At the ωB97X-D3(BJ) level, the transition state of the gas-phase ligand exchange Mo(N(CH3)2)4 + Al(CH3)3 → Mo(N(CH3)2)3(CH3) + Al(N(CH3)2)(CH3)2 (on the singlet surface) shows a r(Mo–N) for the bond being broken of 4.11 Å, a Mayer bond order (MBO) of the Mo–N bond being broken of 0.00, a r(Al–C) for the bond being broken of 2.61 Å, a Mayer bond order (MBO) of the Al–C bond being broken of 0.18, a d(Mo–C) of the forming bond of 2.16 Å and a Mayer bond order between the bond-forming Mo and C atoms of 0.99. According to PBEsol on rescaled r2SCAN geometries, a free-standing [0001] nanowire (d = 0.42 nm) of Al3Ni2 [P-3m1, trigonal] (5 atoms per unit cell, composition Al3Ni2) (remark: this method missed its lab check on elements' work functions; run without spin, though it may be magnetic) has a WF of 4.05 eV. At the DD-RSH-CAM level, Er_Ta in ferroelectric lithium metatantalate shows a r_min(Er–O), charge state q = +4 of 2.05 Å, an off-centre displacement of the Er atom at charge +4 of 0.18 Å, a r_min(Er–O), charge state q = +3 of 2.08 Å, an off-centre displacement of the Er atom at charge +3 of 0.16 Å, a r_min(Er–O), charge state q = +2 of 2.09 Å and an off-centre displacement of the Er atom at charge +2 of 0.12 Å. According to DFT (r2SCAN), H-substituted rutile GeO2 (P42/mnm) ([H] = 1.5×10²¹ cm⁻³, 2.08% of O sites) (neutral dopants in a periodic supercell, undoped r2SCAN lattice parameters) (remark: not checked against measurements) has a mean Δa/a0 (free cell) of 0.359 %, a (c − c₀)/c₀ expected on cell optimisation of 0.234 %, a lattice strain perpendicular to the c axis upon cell relaxation of 0.421 %, a linear lattice strain per unit dopant concentration of 2.40 Å^3 and a calculated ΔEg from dopant-induced strain only of -0.138 eV. According to RPBE//rev-vdW-DF2, H2 on the Ni-terminated (100) surface of δ-Ni2Si (axes b < a < c) bearing 13.4 Si atoms per nm² (simulation cell of 1.05 nm² in the surface plane) (remark: the same calculation in rev-vdW-DF2 missed its lab check on clean surfaces; it binds differently on the clean surface) has a ΔΔE_ads vs. clean surface (positive = weaker binding) of 0.41 eV. At the HSE06+D3(BJ)//r2SCAN+rVV10 level, adsorbed Rh cluster of size n = 2 on Si(111) whose top Si atoms each carry one H (minimum-energy geometry found, adsorbate–surface reaction allowed) (remark: the same calculation in r2SCAN+rVV10 missed its lab check; an atom lies within the surface; the lowest form lies wholly beneath the top layer; it reacts with the surface, and a lower structure may well be missing) shows an energy gain per atom on clustering of isolated adatoms (positive if clustering is favorable) of 0.34 eV and a per-atom atomisation energy of the adsorbed cluster into gas-phase atoms, leaving the clean slab of 4.57 eV. At the LAK with a full core hole on r2SCAN geometries level, the O atom (of those within 4 Å) whose 1s level changes most at an O vacancy (charge 0) in amorphous InGaZnO4 of low density (5.53 g/cm³) (remark: such values missed their lab check; a learned potential made the glass; some sites may ionize in a larger cell; some sites include a lasting rearrangement of the glass) shows a center of gravity of the O K-edge absorption between 528 and 548 eV, averaged over the 5 sites with 2 Ga and 1 Zn nearest neighbors (1 eV broadening, calibrated against the experimental ZnO peak) of 538.71 eV, a center of gravity of the O K-edge absorption between 528 and 548 eV, averaged over the 5 sites with 2 In and 1 Ga nearest neighbors (1 eV broadening, calibrated against the experimental ZnO peak) of 538.32 eV, a center of gravity of the O K-edge absorption between 528 and 548 eV, averaged over the 4 sites with 1 In and 2 Ga nearest neighbors (1 eV broadening, calibrated against the experimental ZnO peak) of 538.64 eV, an O K-edge XAS centroid (528–548 eV, 1 eV broadening, calibrated to the measured ZnO peak, averaged over the 7 O sites bonded to 1 In, 1 Ga and 1 Zn) of 538.58 eV, a shift in the O K-edge absorption threshold from that of the same atom with no defect, average of 32 sites of -0.29 eV and a defect-induced shift of the O K-edge XAS onset for the same atom (lowest of 32 sites) of -1.27 eV. According to hybrid DFT (HSE06), B on Ga's site next to Sc on Ga's site in wurtzite GaN [P63mc] (charge +1, spin 1/2, about Cs symmetry, nucleus: B with 3 N at 1.49 to 1.53 Å, part of the defect, 2.82 Å from the atom with the most spin) has a nuclear quadrupole coupling constant of ¹¹B of 3.58 MHz, an electric field gradient asymmetry parameter of 0.08, a N↑ − N↓ in the atom's Voronoi cell of -0.001 electrons and a p contribution to the site's PAW-sphere spin magnetisation of -0.004 electrons. According to PBE0-D3(BJ)//ωB97X-D3(BJ), the gas-phase ligand-exchange reaction TiH2F2 + BH3 → TiH3F + BH2F (remark: not checked against measurements) has an enthalpy change from reactants to products at 298 K of 83.8 kJ mol⁻¹. According to DFT (r2SCAN), the recoil ejection of Hf from the surface of hydroxylated monoclinic HfO2(001), with 7.6 bridging OH per nm², then modified (OH replaced by F: 0.9 per nm²) (Hf launched straight out along the surface normal, 5×Hf-O + 1×Hf-F bonds, 1.75 Å under the highest atom, A = 1.06 nm², T = 0 K) has a ⟨d(Hf-O)⟩ to the surface before the kick of 2.07 Å, a length of the Hf-F bond anchoring it to the surface prior to recoil of 2.10 Å, a Bader charge on the kicked Hf atom before the kick of 2.60 e, a mean Bader charge on the bonded F neighbors before the kick of -0.75 e and a mean Bader charge on the bonded O neighbors before the kick of -1.31 e. According to r2SCAN on r2SCAN+rVV10 geometries, an F atom (bonded to Si of the surface; one of 2 alike) of reacted SF4 (split into F2S (on Ni) and 2 × F (on Si)) on bare NiSi(010), in the setting Pnma, whose b is the shortest axis (coverage 0.89 per nm²) (remark: the thin slab distorts; the surface is metastable, as it has a lower form; other products may be lower) has a ground-state partial charge on F from Bader analysis of -0.86 e, a QTAIM charge of F in the presence of the core hole, including the hole's charge of -0.07 e, an adsorbate's uptake of Bader electrons in response to core ionisation (overstates the charge transfer) of 0.30 and a highest minus lowest initial-state F 1s core-level shift (CLS) among like atoms of 0.13 eV. According to G0W0@ωB97X-D3(BJ)//ωB97X-D3(BJ), gaseous SH(OMe) (name: hydrido(methoxo)sulfur) has an ionisation energy of occupied level 1, counted from the highest, degenerate levels grouped of 9.6 eV, an ionisation energy of occupied level 2, counted from the highest, degenerate levels grouped of 11.1 eV, an ionisation energy of occupied level 3, counted from the highest, degenerate levels grouped of 12.9 eV, an ionisation energy of occupied level 4, counted from the highest, degenerate levels grouped of 14.0 eV, an ionisation energy of occupied level 5, counted from the highest, degenerate levels grouped of 16.0 eV and an ionisation energy of occupied level 6, counted from the highest, degenerate levels grouped of 16.3 eV. At the hybrid DFT (HSE06) level, Mo_Ga in β-gallia (charge 0, spin 3/2, on the Ga site with 6 O at a mean 2.00 Å, about Cs symmetry, nucleus: Ga with 4 O at 1.82 to 1.86 Å, 3.4 Å from the atom with the most spin, mean of 2 alike) shows a ⁶⁹Ga quadrupole coupling constant of 18.5 MHz, an electric field gradient asymmetry parameter of 0.58, a N↑ − N↓ in the atom's Voronoi cell of 0.004 electrons, a PAW-sphere s spin population of the atom of 0.003 electrons, a p contribution to the site's PAW-sphere spin magnetisation of 0.002 electrons and a d-projected spin magnetization within the atom's PAW sphere of 0.001 electrons. According to r2SCAN on HSE06 geometries, Ag_Si in zinc-blende GeSi [F-43m, cubic] (an ordered alloy, charge -1, spin 1, about C3v symmetry, nucleus: Si with 4 Ge at 2.37 to 2.41 Å, 3.9 Å from the atom with the most spin, mean of 3 alike) (remark: the ground state is unsure; the isotropic part lacks core polarization) has an A_iso(²⁹Si) of -6.60 MHz and an axial spin-dipolar term b of the ²⁹Si A-tensor (A∥ = a_iso + 2b) of -1.14 MHz. At the HISS level, O_i near the a-Al2O3/a-In3GaZn2O8 interface (position 2.3 Å into a-Al2O3 from interface 1, 2 O nearest neighbours at charge +2, 1 Al + 1 In + 1 Zn nearest neighbours at charge -2) (remark: one site in one model; the defect moves or rebonds away from this site; not converged with the cell's size; its depth differs with its charge; the same calculation in HSE06 missed its lab check) shows a Hubbard U of the defect level, U_eff, with q = +1 as the middle charge state of 0.59 eV. At the DFT (r2SCAN) level, an O atom (bonded to 2 Ga and 1 Zn; 3.32 Å from the defect) at an O vacancy (charge +2; the missing O was bonded to 3 Ga; nearest metals Ga at 1.8 Å, Ga at 2.4 Å, Ga at 2.6 Å, Ga at 2.9 Å and Ga at 3.3 Å) in amorphous Ga-Zn oxide (Ga:Zn = 5:1) (remark: not checked against measurements; a learned potential made the glass; includes a lasting rearrangement of the glass; without the cell's charged background, about 0.2 eV higher per unit of positive charge; with the core hole its sign may differ) shows an initial-state O 1s binding energy relative to the average for oxygen in the defect-free film of -0.27 eV and an initial-state oxygen 1s core-electron binding energy minus that of the same atom without the defect of -0.08 eV. According to LC-ωPBE-D3(BJ)/SMD//B3LYP-D4 with no outer waters, the reaction [Cu(NH2OH)2(H2O)]⁺ + NH2OH ⇌ [Cu(NH2OH)3]⁺ + H2O in aqueous solution (ligand, in any protonation state: hydroxylamine) (remark: the same calculation in ωB97M-V/SMD missed its lab check; the method's mean absolute error on like measurements is 10.4 log units) has a binding constant expressed as log10 K at 25 °C of 1.5. At the r2SCAN+rVV10 + harmonic transition-state theory on rescaled r2SCAN geometries and vibrations level, interstitial argon diffusion in palladium (Pd) [Fm-3m, cubic] (at the energy minimum Ar displaces one Pd atom and sits on its lattice site) (remark: not checked against measurements; run without spin, though r2SCAN would give the crystal moments; the small cell strains the interstitial, raising its energy; the small cell strains the saddle, raising its energy; a lower path may have been missed; most of the impurity would be trapped at vacancies, so a measured diffusivity would be lower; reaching this path from the most stable site may cost more) shows a base-10 logarithm of the diffusivity D (m²/s) at 100 °C of -10.0, a base-10 logarithm of the diffusivity D (m²/s) at 400 °C of -9.0, a base-10 logarithm of the diffusivity D (m²/s) at 800 °C of -8.5, an activation energy for diffusion from the Arrhenius slope at 400 °C of 0.16 eV and a log10 of the diffusion pre-exponential factor D0 (m²/s) at 400 °C of -7.7. According to r2SCAN ΔSCF on r2SCAN+rVV10 geometries, a Cl atom (in ClMoO2; bonded to Mo) of the adsorbed product of the step MoO2Cl2 → MoO2Cl* + Cl* on bare Au(111) (coverage 0.86 per nm²) (remark: its lab check passed, but had no case like this; the real surface's full reconstruction is left out; the product may have lower forms) has a Cl 2p3/2 BE (vs. EF, one-point calibration to experiment) of 198.24 eV. At the hybrid DFT (HSE06) level, a single arsenic vacancy near the interface of fully strained Al0.25Ga0.75As on (001)-oriented GaAs (in the Al0.25Ga0.75As, 5.0 Å away from interface 1, site bonded to 1 aluminum and 3 gallium atoms) (remark: one site in one model; this method missed its lab check) shows an A_iso(69Ga) of the atom with the highest spin population, q = -2 of 1497.0 MHz. At the PBE0-D3(BJ)//ωB97X-D3(BJ) level, the gas-phase dissociative electron attachment e⁻ + Zr(GeH3)(NMe2)3 → Zr(GeH3)(NMe2)2 + NMe2⁻ (remark: not checked against measurements) shows a thermodynamic energy threshold E_thr at 0 K of 3.48 eV. At the HSE06-D3(BJ)//r2SCAN+rVV10 level, the reaction O-H* + B(OiPr)3 → O-B(OiPr)2* + iPrOH (first ligand exchange) on α-cristobalite SiO2(101) with a single-silanol density of 4.9 nm⁻² (periodic cell with a 1.63 nm² cross section) shows an E_LUMO − E_vac of the slab after reaction, with any gaseous byproduct removed of -1.05 eV. According to detailed balance with unit sticking on RPBE//rev-vdW-DF2, NiCp(NO) adsorbed on Al-terminated NiAl(100) (remark: the same calculation in rev-vdW-DF2 missed its lab check on binding energies; an adsorbate's ring lies on the surface, and has nearly left its metal) has a log10 of the desorption rate constant in s⁻¹ at 200 °C of -4.7, a log10 of the desorption rate constant in s⁻¹ at 300 °C of -0.7 and a log10 of the desorption rate constant in s⁻¹ at 400 °C of 2.0. At the r2SCAN+rVV10 level, polar orthorhombic HfO2 (space group Pca2_1) with 6.25% of the cations replaced by Y and 6.25% by Nb (lattice-matched to the polar phase's (001) plane under -2% biaxial strain, own minimum-energy orientation, cation disorder from a single Hf28Y2Nb2O64 SQS) (remark: not checked against measurements) shows an energy above the polar Pca2_1 film of -23.3 meV per formula unit.